Simulation summary

[harmonic transition-state theory on r2SCAN+rVV10//rev-vdW-DF2] the reaction Si2H6* → 2 SiH3* on Ru/Si-terminated CsCl-type RuSi(110) precovered with 6.2 CO per nm², 0.97 nm² cell (remark: the same calculation in rev-vdW-DF2 missed its lab check on clean surfaces' barriers): log10 of the backward rate constant in s⁻¹ (300 °C, per site at unit coverages) = -9.1, log10 of the reaction probability per collision from the gas (300 °C, if the layer doesn't block it) = -3.9
[DD-RSH-CAM] GeSi3 (space group P-4m2, #115), germanium-site iron (Fe_Ge), ordered phase of the alloy (remark: less sure for a partly filled d or f shell; this method missed its lab check): transition level below conduction band (0/-1) = 0.26 eV
[LAK on r2SCAN geometries] a-InGaO (In:Ga = 2:1), In atom (bonded to 5 O; 2.91 Å from the defect) at interstitial H (charge -1; as H on metal; nearest metals Ga at 1.7 Å, In at 1.9 Å, In at 2.9 Å, In at 3.2 Å and Ga at 3.6 Å) (remark: such values missed their lab check, which had only other elements; a learned potential made the glass; usually not the lowest form at this charge): quadrupole coupling C_Q of ¹¹⁵In = 153 MHz
[r2SCAN on r2SCAN+rVV10 geometries] clean TiN(100), Cl atom (bonded to Ti of the surface) of the adsorbed product of the step BCl3 → BCl2* + Cl*, coverage 0.86 × 10¹⁴ cm⁻² (remark: the product may have lower forms): Bader charge of Cl (ground state) = -0.68 e, Bader charge of Cl (with the core hole, counting its charge) = -0.01 e, adsorbate's gain of Bader electrons with the core hole (which overstates the charge transfer) = 0.41
[HSE06] monoclinic ZrO2 (space group P21/c), Al on Zr's site next to F on O's site, charge +1, spin 1/2, on the O site with 3 Zr at a mean 2.09 Å, about C1 symmetry, nucleus: O with 3 Zr at 2.05 to 2.17 Å, 2.74 Å from the atom with the most spin (remark: a lower, rearranged state exists): net p spin on the atom (in its PAW sphere) = 0.041 electrons
[r2SCAN-D4//ωB97X-D3(BJ)] gaseous Zr(GeH3)(NMe2)3, name: tris(dimethylamido)(germyl)zirconium (remark: not checked against measurements): vertical ionization energy = 7.26 eV, adiabatic ionization energy = 7.03 eV, adiabatic electron affinity = 0.16 eV, anion vertical detachment energy = 0.60 eV
[PBEsol on HSE06 geometries] 4H-SiC (space group P63mc), Cl on C's site next to Sc on Si's site, 4H polytype, charge +1, spin 1/2, on the quasi-cubic site of C and the quasi-cubic site of Si, about Cs symmetry, nucleus: Si with 4 C at 1.87 to 1.90 Å, 3.15 Å from the atom with the most spin, mean of 2 alike: net spin on the atom (in its Voronoi cell) = 0.020 electrons
[r2SCAN with semicore states] a-GaZnO (Ga:Zn = 1:2), O atom (bonded to 1 Ga and 3 Zn at 1.88 to 2.07 Å), defect-free, melt-quenched sample 7 (remark: such values missed their lab check; a learned potential made the glass): quadrupole coupling C_Q of ¹⁷O = -2.46 MHz
[PBEsol ΔSCF on r2SCAN+rVV10 geometries] clean (0001) surface of cobalt, surface Co atom (bonded to 9 Co, and to C of the adsorbate; level with the adsorbate-free surface's top heavy atom; one of 2 alike) beside intact adsorbed Mo(C6H6)2, coverage 1.19 × 10¹⁴ cm⁻² (remark: its lab check passed, but had no case like this; partly dissociated, with a bond stretched by over 18%; its calibration, in a metal, may not carry over; about the mean of a spin-split line): core-level Co 2p3/2 binding energy (from the Fermi level, calibrated to one measured line) = 778.18 eV
[rev-vdW-DF2] supported Nb_6 cluster on 1L HfS2 (1T polytype), lowest-energy structure found, unreacted with the surface (remark: the same calculation in r2SCAN+rVV10 missed its lab check; rests on an intact structure that is metastable against reacting with the surface; the program warned about an electronic state): binding energy per atom against free atoms (positive if bound) = 5.65 eV
[HSE06] wurtzite aluminum nitride, carbon–hafnium defect pair (C_N–Hf_Al), charge +1, spin 1/2, about C3v symmetry, nucleus: N with 4 Al at 1.89 to 1.90 Å, 2.94 Å from the atom with the most spin, mean of 3 alike: isotropic ¹⁴N hyperfine coupling a = 5.12 MHz, axial ¹⁴N hyperfine coupling b (A∥ = a + 2b) = 3.02 MHz, quadrupole coupling eQVzz/h of ¹⁴N = 0.20 MHz, field-gradient asymmetry η = 0.82, net spin on the atom (in its Voronoi cell) = 0.054 electrons, net s spin on the atom (in its PAW sphere) = 0.003 electrons
[r2SCAN-D4/SMD//B3LYP-D4 with no outer waters] aqueous-phase ligand exchange equilibrium [Rh(NH3)5(H2O)]³⁺ + NH3 ⇄ [Rh(NH3)6]³⁺ + H2O (remark: the same calculation in ωB97M-V/SMD missed its lab check; the method's mean absolute error on like measurements is 10.1 log units): log10 of the binding constant at 25 °C = 9.8